First-principles data

DD-r2SCAN gives a S–Ni defect pair (S_{Si}–Ni_{i}) in Si-I (net spin 0 μB at charge +2 and 1 μB at charge +1) (remark: such values missed their lab check) a relaxation energy in charge state +2, from the equilibrium geometry of charge state +1 of 0.09 eV, a S_HR in charge state +2, from the geometry of charge state +1 of 4.3, an effective vibrational energy ħΩ of the charge +2 state along the +2/+1 configuration coordinate of 22 meV, a relaxation energy in charge state +1, from the equilibrium geometry of charge state +2 of 0.07 eV, a S_HR in charge state +1, from the geometry of charge state +2 of 3.6 and an effective vibrational energy ħΩ of the charge +1 state along the +2/+1 configuration coordinate of 21 meV. HISS gives a N interstitial defect (N_{i}) in 4H-SiC in P63mc, no. 186 (net spin 1 μB at charge 0 and 0 μB at charge -1, in a metastable form at charge 0) (remark: such values missed their lab check) a relaxation energy in charge state 0, from the equilibrium geometry of charge state -1 of 1.37 eV and a relaxation energy in charge state -1, from the equilibrium geometry of charge state 0 of 1.47 eV.